Calculated properties

crystal  symmetry  system  method  remark  result
Ge1 S4 Sb2  -  sheet, on the lattice of GeSb2Se4  DFT (LDA)  doubtful  mean density of states in a window of roughly ±0.2 eV centred on EF 0.144 states/eV per atom
TaNbCo3Cu3  P-6m2  +2.4% biaxial strain in the (11-20) plane  DFT-r2SCAN  -  mean density of states in a window of roughly ±0.2 eV centred on EF 0.754 states/eV per atom; strain energy 15.13 meV per atom; half-trace of the in-plane stress tensor (compression negative) 8.115 GPa
Ga4 N1 P1 Sb2  R3m, No. 160  at 1 GPa  DFT-PBEsol  -  mean density of states in a window of roughly ±0.2 eV centred on EF 0.159 states/eV per atom
Cr1 O6 W1  P4/mmm, No. 123  -  SCAN  -  mean density of states in a window of roughly ±0.2 eV centred on EF 0.395 states/eV per atom
Ni1 Pd1  P6̄m2, No. 187  -  DFT-PBE  -  mean density of states in a window of roughly ±0.2 eV centred on EF 2.037 states/eV per atom; spin polarization P close to the Fermi level -83.85 %; maximum atom-resolved spin moment 0.880 Bohr magnetons
Co2 Fe3 V3  P4̄m2, No. 115  +0.5% biaxial strain in the (001) plane  DFT (LDA)  -  mean density of states in a window of roughly ±0.2 eV centred on EF 1.105 states/eV per atom; spin polarization P close to the Fermi level -10.45 %; maximum atom-resolved spin moment 2.030 Bohr magnetons; strain energy 0.439 meV per atom; half-trace of the in-plane stress tensor (compression negative) 1.431 GPa
InBSb2  R3m  -  RPBE+D3  -  mean density of states in a window of roughly ±0.2 eV centred on EF 0.201 states/eV per atom; avg. Fermi velocity vF 4.408 10⁵ m/s
Ge1 Mn1 Rh1  P6̄2m, No. 189  -  DFT-PBEsol  -  mean density of states in a window of roughly ±0.2 eV centred on EF 0.513 states/eV per atom; spin polarization P close to the Fermi level -44.33 %; maximum atom-resolved spin moment 3.554 Bohr magnetons
C1 Ge1 Si1 Sn1  Pmm2, No. 25  at 4.5 GPa  revPBE  -  mean density of states in a window of roughly ±0.2 eV centred on EF 0.238 states/eV per atom; avg. Fermi velocity vF 8.986 10⁵ m/s
Co1 Fe3 Mn1 Ni1  P4mm, No. 99  -  DFT (LDA)  doubtful  mean density of states in a window of roughly ±0.2 eV centred on EF 1.585 states/eV per atom
Cu2 In1 Lu1  Fm3̄m, No. 225  on the lattice of LuAu2In  vdW-DF-C09  -  mean density of states in a window of roughly ±0.2 eV centred on EF 0.422 states/eV per atom; avg. Fermi velocity vF 7.208 10⁵ m/s
Ge1 Mg2 S4 Zn1  P4mm, No. 99  -  DFT-PBE  -  mean density of states in a window of roughly ±0.2 eV centred on EF 0.049 states/eV per atom
Sb1 Y1  Fm3̄m, No. 225  on the lattice of YAs  DFT-PBE  -  mean density of states in a window of roughly ±0.2 eV centred on EF 0.155 states/eV per atom; avg. Fermi velocity vF 8.349 10⁵ m/s
WAsBr  P-6m2  -  DFT-PBE  -  mean density of states in a window of roughly ±0.2 eV centred on EF 0.746 states/eV per atom
CuIn  P-6m2  -  DFT-PBEsol  -  mean density of states in a window of roughly ±0.2 eV centred on EF 0.299 states/eV per atom
CsCl-type MgRh  -  -  DFT (LDA)  -  mean density of states in a window of roughly ±0.2 eV centred on EF 0.663 states/eV per atom; avg. Fermi velocity vF 5.722 10⁵ m/s
Ga1 P2 Sb1  P4̄m2, No. 115  -  DFT-PBEsol  -  mean density of states in a window of roughly ±0.2 eV centred on EF 0.462 states/eV per atom; avg. Fermi velocity vF 5.234 10⁵ m/s
Mo2 Nb1 W3  Amm2, No. 38  +2.25% uniaxial strain along [010], other dimensions held  WC  doubtful: the k-mesh, or the interpolation on it, may be too coarse  mean density of states in a window of roughly ±0.2 eV centred on EF 0.456 states/eV per atom
Pt3 S1 Se5  P3m1, No. 156  -  DFT (LDA)  -  mean density of states in a window of roughly ±0.2 eV centred on EF 0.234 states/eV per atom
γ-MoNi₃  -  -  SCAN  -  mean density of states in a window of roughly ±0.2 eV centred on EF 0.726 states/eV per atom
Co3 Ga2 Mn3  P4̄m2, No. 115  -  DFT-PBEsol  -  mean density of states in a window of roughly ±0.2 eV centred on EF 1.168 states/eV per atom; spin polarization P close to the Fermi level -19.36 %; maximum atom-resolved spin moment 2.650 Bohr magnetons
LiIr  P-6m2  -  rev-vdW-DF2  -  mean density of states in a window of roughly ±0.2 eV centred on EF 0.651 states/eV per atom
Al2 Cu1 Rh1  P4/mmm, No. 123  -  DFT-PBE  -  mean density of states in a window of roughly ±0.2 eV centred on EF 0.308 states/eV per atom; avg. Fermi velocity vF 6.988 10⁵ m/s; shear modulus (VRH average) 63.23 GPa; modulus of elasticity (Hill average) 166.2 GPa; elastic stiffness coefficient c11 200.7 GPa; elastic stiffness coefficient c12 120.3 GPa
Cd4 Se1 Sn1 Te4  P4mm, No. 99  -  rev-vdW-DF2  doubtful: the cell's symmetry or starting geometry may have kept it from a lower structure  mean density of states in a window of roughly ±0.2 eV centred on EF 0.587 states/eV per atom
Cu4 Zn1  P6̄m2, No. 187  +5.4% shear strain between [0001] and [11-20]  vdW-DF-cx  -  mean density of states in a window of roughly ±0.2 eV centred on EF 0.293 states/eV per atom
Ag1 In3  I4/mmm, No. 139  +1% biaxial strain in the (001) plane  DFT (LDA)  -  mean density of states in a window of roughly ±0.2 eV centred on EF 0.408 states/eV per atom; avg. Fermi velocity vF 12.76 10⁵ m/s; strain energy 1.388 meV per atom; half-trace of the in-plane stress tensor (compression negative) 0.962 GPa
C54 TiSi₂  Fddd, No. 70  +3% biaxial strain in the (001) plane  DFT-PBEsol  -  mean density of states in a window of roughly ±0.2 eV centred on EF 0.361 states/eV per atom; strain energy 23.45 meV per atom; half-trace of the in-plane stress tensor (compression negative) 8.691 GPa
AgAuCuIn  P3m1  -  DFT (LDA)  -  mean density of states in a window of roughly ±0.2 eV centred on EF 0.235 states/eV per atom
Ca7La  P-6m2  -1% biaxial strain in the (0001) plane  TPSS  -  mean density of states in a window of roughly ±0.2 eV centred on EF 1.498 states/eV per atom
rock-salt HfN  -  -3% uniaxial strain along [001], other dimensions held  RPBE  -  mean density of states in a window of roughly ±0.2 eV centred on EF 0.298 states/eV per atom; avg. Fermi velocity vF 10.91 10⁵ m/s; strain energy 19.36 meV per atom; uniaxial stress σ (positive in tension) -18.77 GPa
C2 Nb1 Zr1  P6̄m2, No. 187  -  AM05  -  mean density of states in a window of roughly ±0.2 eV centred on EF 0.724 states/eV per atom; avg. Fermi velocity vF 2.917 10⁵ m/s
BeGeAs2  R3m  on the lattice of BeSnAs2  DFT (LDA)  -  mean density of states in a window of roughly ±0.2 eV centred on EF 0.070 states/eV per atom